Calculated properties

crystal, case, functional, "zero-point vibrational energy (ZPVE) correction to the barrier height, measured from the adsorbed state [eV]", ZPE(TS) − ZPE(separated reactants) [eV], "change in zero-point energy on adsorption, before reaction [eV]", ΔZPE of reaction (separated reactants → separated products) [eV]
"Si(100)-(2×1), with one H on each dimer atom", "reaction Si-H* + HfCl4 → Si-HfCl3* + HCl (ligand exchange on a hydrogen-ended surface), 1.18 nm² cell", r²SCAN+rVV10, -0.06, -0.05, 0.01, -0.04